Calculated properties

With HSE, we obtain for CrKRbCsF6 in F-43m, No. 216 a calculated largest spacing between adjacent energy levels near the Fermi level of 5.985 eV, a calculated ε(lowest unoccupied) − ε(highest occupied) of 5.985 eV and a maximum atom-resolved spin moment of 2.857 Bohr magnetons.
With LDA, we obtain for the (110) surface of FeNiP4 in P2/m (10.0 Å film) (remark: doubtful: it includes the strain energy of another functional's geometry) a surface energy σ of 1.2 J m⁻².
With HSE, we obtain for aluminium niobate(100) surface in P21, No. 4 (9.7 Å thick film) a conduction band minimum below the vacuum level of 4.6 eV.
With GGA-PBEsol, we obtain for thallium gallium ditelluride(101) surface in I4/mcm, No. 140 (5.3 Å thick film) an IP of 4.9 eV.